Computed values

We ran MACE-MPA-0 (machine-learned potential) on SnY (space group #63) and found that its formation energy from the elements is -0.78 eV per atom.

When Al3Ta4Si3 (space group #13) (2 + 2 superlattice) is calculated with r2SCAN, the electronic density of states near the Fermi level (within about 0.4 eV) is 0.383 states/eV per atom.